Computed values

Al4PtRh3 [P4/mmm] | r²SCAN | magnetic moment: 0.00 μB/atom
NbGe [Cmcm] | a learned potential, on a structure that the potential relaxed and DFT didn't | equilibrium volume V0 from ML force field relaxation only (no DFT relaxation): 16.48 A^3/atom | MLIP formation energy (MLIP-relaxed structure, no DFT relaxation): -0.293 eV per atom | MLIP energy above competing phases (MLIP-relaxed structure, no DFT relaxation): 198 meV atom⁻¹
BaMnRuH6 [P63mc] | r²SCAN | magnetic moment: 0.00 μB/atom
IrSc2O5 [P1] | r²SCAN | ΔEf: -2.67 eV per atom
AlGaInMnO6 [P3m1] | r2SCAN, by a search for non-collinear orders | total magnetic moment allowing for noncollinear order: 0.00 μB per formula unit
TaTi2GaO8(001) slab [P2/m] | r²SCAN | E_surf: 0.72 J/m2
Os7Ho4Si6 [Im-3m] | r²SCAN | atomic volume: 16.2 A^3/atom
AlIn7Fe6O21 [P63/m] | r2SCAN+U | shear modulus: 78 GPa | Young's modulus E: 206 GPa